formula & space group & functional & result \\
\hline
Ag$_3$Te$_2$Cl$_2$ & C2/m & r²SCAN+rVV10 & mean interband ε2 from 800 to 2500 nm 3.7 \\
Ga$_3$AsTe$_3$ & Cm & r²SCAN+rVV10 & interband onset 0.99 eV; sunlight absorbed by an opaque piece 65 %; daylight through a 10 nm film 41 %; width of hyperbolic range 0.00 eV; mean interband ε2 from 800 to 2500 nm 1.1 \\